| formula | space group | theory | result | expt. |
|---|---|---|---|---|
| Mg₂Mn₃NiO₈ | Cm, monoclinic | DFT (r2SCAN) | mass per unit volume 4.61 g cm⁻³; formation energy ΔE_cp relative to the most competing phases 22 meV/atom; cohesive energy per atom 5.10 eV/atom | - |
| MnO₃Sc | P1̄, triclinic | r2SCAN+U+rVV10 | mass per unit volume 4.47 g cm⁻³; formation energy ΔE_cp relative to the most competing phases 72 meV/atom | MnO3Sc (P63cm): density 4350 kg/m³ |
| CrI₄La₂O₂ | P2₁/m, monoclinic | r2SCAN+U | mass per unit volume 5.18 g cm⁻³; formation energy ΔE_cp relative to the most competing phases 9 meV/atom | - |
| AsSbSe₂Te | P1, triclinic | r2SCAN+D4 | mass per unit volume 5.30 g cm⁻³ | - |
| AgAuI4 | P2/c | DFT (PBE) | mass per unit volume 5.16 g cm⁻³; formation energy ΔE_cp relative to the most competing phases 24 meV/atom; cohesive energy per atom 1.92 eV/atom | - |
| I₅SbSr₂Te | C2/m, monoclinic | r2SCAN+rVV10 | mass per unit volume 4.60 g cm⁻³; formation energy ΔE_cp relative to the most competing phases 27 meV/atom; cohesive energy per atom 3.19 eV/atom | - |
| Br₈Nb₃ | P3m1, trigonal | r2SCAN+D4 | mass per unit volume 5.19 g cm⁻³; formation energy ΔE_cp relative to the most competing phases -44 meV/atom | Br8Nb3 (β, R-3m): density 5.404 g/cm³ (X-ray density) |
| BaNb₂O₆ | Amm2, orthorhombic | DFT (r2SCAN) | mass per unit volume 5.38 g cm⁻³; formation energy ΔE_cp relative to the most competing phases 63 meV/atom; cohesive energy per atom 6.61 eV/atom | BaNb2O6 (phase not stated): density 5.44 g/cm³ |
| Ba2AsCl | I41/amd | r2SCAN+rVV10 | mass per unit volume 4.47 g cm⁻³; formation energy ΔE_cp relative to the most competing phases -16 meV/atom; cohesive energy per atom 4.24 eV/atom | - |
| Ba₂F₆Mg | I4/mmm, tetragonal | DFT (r2SCAN) | mass per unit volume 5.15 g cm⁻³; formation energy ΔE_cp relative to the most competing phases 6 meV/atom; cohesive energy per atom 5.30 eV/atom | - |
| AgLaSi | I4₁md, tetragonal | DFT (PBE) | mass per unit volume 6.35 g cm⁻³; formation energy ΔE_cp relative to the most competing phases 47 meV/atom; cohesive energy per atom 4.30 eV/atom; DOS(E_F) 0.85 per eV per atom | - |
| Cl₆LuY | R3, rhombohedral | r2SCAN+rVV10 | mass per unit volume 3.41 g cm⁻³; formation energy ΔE_cp relative to the most competing phases 10 meV/atom; cohesive energy per atom 4.75 eV/atom | - |
| CaO₄Ti₂ | Cmcm, orthorhombic | r2SCAN+U+rVV10 | mass per unit volume 4.32 g cm⁻³; formation energy ΔE_cp relative to the most competing phases -65 meV/atom | - |
| NTi₂ | R3̄m, rhombohedral | DFT (r2SCAN) | mass per unit volume 4.87 g cm⁻³; formation energy ΔE_cp relative to the most competing phases 84 meV/atom; cohesive energy per atom 6.09 eV/atom; DOS(E_F) 0.80 per eV per atom | NTi2 (P42/mnm): density 4.91 g/cm³ (X-ray density) |
| H₆LiMnSr₂ | Fm3̄m, cubic | DFT (PBE) | mass per unit volume 3.82 g cm⁻³; formation energy ΔE_cp relative to the most competing phases 27 meV/atom; cohesive energy per atom 2.65 eV/atom | - |
| CuLiMn₂N | P4/mmm, tetragonal | DFT (PBE) | mass per unit volume 5.80 g cm⁻³; formation energy ΔE_cp relative to the most competing phases 54 meV/atom; cohesive energy per atom 3.86 eV/atom; DOS(E_F) 0.52 per eV per atom | - |
| HfNi4Al8 | I4/mmm | DFT (r2SCAN) | mass per unit volume 5.89 g cm⁻³; formation energy ΔE_cp relative to the most competing phases 33 meV/atom; cohesive energy per atom 4.71 eV/atom; DOS(E_F) 0.43 per eV per atom | - |
| CuNi₇ | P4/mmm, tetragonal | DFT (r2SCAN) | mass per unit volume 9.28 g cm⁻³; formation energy ΔE_cp relative to the most competing phases 25 meV/atom; cohesive energy per atom 4.53 eV/atom; DOS(E_F) 0.94 per eV per atom | - |
| 2H-TaTe₂ | - | r2SCAN+rVV10 | mass per unit volume 8.75 g cm⁻³; formation energy ΔE_cp relative to the most competing phases 26 meV/atom; DOS(E_F) 0.46 per eV per atom | TaTe2 (monoclinic, C2/m): density 9.4 g/cm³ (298 K) |
| CsRbCl2 | R-3m | r2SCAN+rVV10 | mass per unit volume 3.15 g cm⁻³; formation energy ΔE_cp relative to the most competing phases 25 meV/atom; cohesive energy per atom 3.34 eV/atom | - |
| NiSb₄Ti₄ | C2/m, monoclinic | DFT (r2SCAN) | mass per unit volume 6.75 g cm⁻³; cohesive energy per atom 4.26 eV/atom; DOS(E_F) 0.62 per eV per atom | - |
| F₇LiMn₂Ni | P1̄, triclinic | r2SCAN+U | mass per unit volume 3.96 g cm⁻³; formation energy ΔE_cp relative to the most competing phases 25 meV/atom | - |
| Cl₃HfN₃Ti₂ | P2/c, monoclinic | r2SCAN+rVV10 | mass per unit volume 4.45 g cm⁻³; formation energy ΔE_cp relative to the most competing phases 17 meV/atom; cohesive energy per atom 5.84 eV/atom | - |
| PbYO2Br | I4mm | r2SCAN+rVV10 | mass per unit volume 6.74 g cm⁻³; formation energy ΔE_cp relative to the most competing phases 82 meV/atom; cohesive energy per atom 5.41 eV/atom | - |